First-principles data

ordered CoSeBr0.5Cl0.5 in P-1; r2SCAN+rVV10; Voigt–Reuss–Hill shear modulus 21.43 GPa; E_Hill 54.17 GPa; CoSeBr–CoSeCl mixing energy (C2/m endmembers as reference) 0.816 meV/atom; isotropic Poisson ratio (VRH) 0.264
Zr2TaGe6 in C222; PET-MAD-S 1.6 (machine-learned potential); Voigt–Reuss–Hill shear modulus 78.20 GPa; E_Hill 191.0 GPa; isotropic Poisson ratio (VRH) 0.221; longitudinal acoustic velocity (polycrystalline average) 5.086 km/s; polycrystalline transverse sound velocity 3.043 km/s; Debye temperature from elastic constants 386.4 K
Sr2RhZn in R3m; MACE-MPA-0 (machine-learned potential); Voigt–Reuss–Hill shear modulus 11.13 GPa; E_Hill 28.71 GPa; C11 58.31 GPa; C12 28.75 GPa; C13 7.06 GPa; C33 26.90 GPa
Nb2RhAl3 in P6_3/mmc; PET-MAD-S 1.6 (machine-learned potential); Voigt–Reuss–Hill shear modulus 102.8 GPa; E_Hill 255.1 GPa; C11 287.3 GPa; C12 74.65 GPa; C13 112.2 GPa; C33 311.1 GPa
Fe4NiAl3 in Cmmm; PET-OMat-S (machine-learned potential); Voigt–Reuss–Hill shear modulus 52.49 GPa; E_Hill 138.5 GPa; ω_max(Γ) of the simulation cell 386.3 cm^-1; isotropic Poisson ratio (VRH) 0.319; longitudinal acoustic velocity (polycrystalline average) 5.519 km/s; polycrystalline transverse sound velocity 2.845 km/s
BaSeAs2O8 in C2/m; SevenNet-0 (machine-learned potential); Voigt–Reuss–Hill shear modulus 13.83 GPa; E_Hill 35.74 GPa; ω_max(Γ) of the simulation cell 854.6 cm^-1; isotropic Poisson ratio (VRH) 0.292; longitudinal acoustic velocity (polycrystalline average) 3.290 km/s; polycrystalline transverse sound velocity 1.784 km/s
Ta4W3 in Cm; EAM (force field); Voigt–Reuss–Hill shear modulus 97.58 GPa; E_Hill 257.0 GPa; isotropic Poisson ratio (VRH) 0.317; longitudinal acoustic velocity (polycrystalline average) 4.516 km/s; polycrystalline transverse sound velocity 2.339 km/s; Debye temperature from elastic constants 303.4 K
InAlBP3 in Pmn21; PET-OMat-S (machine-learned potential); Voigt–Reuss–Hill shear modulus 50.81 GPa; E_Hill 127.4 GPa; isotropic Poisson ratio (VRH) 0.254; Vickers hardness predicted by an empirical model 7.673 GPa; longitudinal acoustic velocity (polycrystalline average) 6.539 km/s; polycrystalline transverse sound velocity 3.758 km/s
RaSnF6 in R-3; PET-MAD-S 1.6+D3(BJ) (machine-learned potential); Voigt–Reuss–Hill shear modulus 22.01 GPa; E_Hill 56.97 GPa; C11 87.72 GPa; C12 26.73 GPa; C13 19.22 GPa; C33 110.1 GPa
VW4Sn in Amm2; PET-MAD-S 1.6 (machine-learned potential); Voigt–Reuss–Hill shear modulus 81.80 GPa; E_Hill 219.3 GPa; ω_max(Γ) of the simulation cell 252.9 cm^-1; V5Sn–W5Sn mixing energy (Cmmm endmembers as reference) 0.355 meV/atom; isotropic Poisson ratio (VRH) 0.340; longitudinal acoustic velocity (polycrystalline average) 4.661 km/s
Sc2FeCo3 in P6_3/mmc; PET-OMat-S (machine-learned potential); Voigt–Reuss–Hill shear modulus 43.14 GPa; E_Hill 113.9 GPa; C11 168.8 GPa; C12 83.36 GPa; C13 67.76 GPa; C33 176.9 GPa
ordered CaAuMg1.5Zn0.5Ga in C2; PET-MAD-S 1.6 (machine-learned potential); Voigt–Reuss–Hill shear modulus 30.73 GPa; E_Hill 77.95 GPa; ω_max(Γ) of the simulation cell 330.3 cm^-1; isotropic Poisson ratio (VRH) 0.268; longitudinal acoustic velocity (polycrystalline average) 4.036 km/s; polycrystalline transverse sound velocity 2.272 km/s
NbRu2Zn in Immm; PET-OMAD-S (machine-learned potential); Voigt–Reuss–Hill shear modulus 88.53 GPa; E_Hill 234.3 GPa; C11 307.6 GPa; C12 178.3 GPa; C44 109.0 GPa; isotropic Poisson ratio (VRH) 0.324
AgCuGa2Se4 in Amm2; PET-MAD-S 1.6 (machine-learned potential); Voigt–Reuss–Hill shear modulus 21.58 GPa; E_Hill 57.80 GPa; ω_max(Γ) of the simulation cell 254.2 cm^-1; isotropic Poisson ratio (VRH) 0.339; longitudinal acoustic velocity (polycrystalline average) 3.988 km/s; polycrystalline transverse sound velocity 1.968 km/s
ordered Mg0.25Cd0.5Zn0.25S0.75Te0.25 in Pm; PBEsol; Voigt–Reuss–Hill shear modulus 18.25 GPa; E_Hill 49.47 GPa; ω_max(Γ) of the simulation cell 334.3 cm^-1; Cd3ZnS3Te–Mg3ZnS3Te mixing energy (Pm endmembers as reference) 6.133 meV/atom; isotropic Poisson ratio (VRH) 0.355; longitudinal acoustic velocity (polycrystalline average) 4.249 km/s
FeCoNi2 in P-3m1; MEAM (force field); Voigt–Reuss–Hill shear modulus 81.25 GPa; E_Hill 214.7 GPa; C11 324.8 GPa; C12 147.6 GPa; C13 130.7 GPa; C33 334.6 GPa